Computed values

| crystal | symmetry | functional | result |
|---|---|---|---|
| InGaP2 | Cm | r²SCAN | mean nearest-neighbour (NN) distance of gallium for a coordination number of 4 2.393 Å |
| ordered Ag₂Al₀.₅Ga₀.₅BS₄ | C2 | HSE | mean nearest-neighbour (NN) distance of gallium for a coordination number of 4 2.294 Å; mean nearest-neighbour (NN) distance of aluminum for a coordination number of 4 2.266 Å |
| ordered In₀.₂₅Al₀.₆₂₅Ga₀.₁₂₅Sb₀.₂₅As₀.₇₅ | Fmm2 | HSE | mean nearest-neighbour (NN) distance of gallium for a coordination number of 4 2.563 Å |
| GdGaO3 | C2/m | GGA-PBEsol | mean nearest-neighbour (NN) distance of gallium for a coordination number of 4 1.950 Å; mean nearest-neighbour (NN) distance of gadolinium for a coordination number of 4 2.265 Å |
| ordered MgAl₀.₅Ga₁.₅GeN₄ | Cm | r²SCAN | mean nearest-neighbour (NN) distance of gallium for a coordination number of 4 1.967 Å; mean nearest-neighbour (NN) distance of aluminum for a coordination number of 4 1.914 Å |
| InAl2Ga2Sb5 | Imm2 | r²SCAN | mean nearest-neighbour (NN) distance of gallium for a coordination number of 4 2.667 Å |
| ordered In₀.₆Al₀.₃Ga₀.₁P₀.₄As₀.₆ | Pm | HSE | mean nearest-neighbour (NN) distance of gallium for a coordination number of 4 2.494 Å; mean nearest-neighbour (NN) distance of aluminum for a coordination number of 4 2.475 Å |
| InGa5Te3Se3 | Cm | r2SCAN+D3(BJ) | mean nearest-neighbour (NN) distance of gallium for a coordination number of 4 2.539 Å |
| ordered InAl₂.₅Ga₀.₅BP₅ | Cm | GGA-PBEsol | mean nearest-neighbour (NN) distance of gallium for a coordination number of 4 2.342 Å; mean nearest-neighbour (NN) distance of aluminum for a coordination number of 4 2.345 Å |
| ordered LaCuAl₁.₅Ga₁.₅ | C2 | r²SCAN | mean nearest-neighbour (NN) distance of gallium for a coordination number of 4 2.609 Å; mean nearest-neighbour (NN) distance of aluminum for a coordination number of 4 2.573 Å |
| InGa2P3 | C2/m | r²SCAN | mean nearest-neighbour (NN) distance of gallium for a coordination number of 4 2.433 Å |
| InGaAl₁₀Sb₂As₁₀ | Fmm2 | r²SCAN | mean nearest-neighbour (NN) distance of gallium for a coordination number of 4 2.535 Å |
| ordered BiAl₀.₂₅Ga₀.₇₅O₃ | P2 | r²SCAN | mean nearest-neighbour (NN) distance of gallium for a coordination number of 4 1.862 Å; mean nearest-neighbour (NN) distance of aluminum for a coordination number of 4 1.786 Å |
| Mg2AlGaS5 | C2/m | r2SCAN+D3(BJ) | mean nearest-neighbour (NN) distance of gallium for a coordination number of 4 2.304 Å; mean nearest-neighbour (NN) distance of aluminum for a coordination number of 4 2.277 Å |
| In2AlGa5Te4S4 | Cm | HSE06+D3 | mean nearest-neighbour (NN) distance of gallium for a coordination number of 4 2.501 Å; mean nearest-neighbour (NN) distance of aluminum for a coordination number of 4 2.447 Å |
| In₂AlGa₂As₄Bi | C222₁ | r²SCAN | mean nearest-neighbour (NN) distance of gallium for a coordination number of 4 2.551 Å |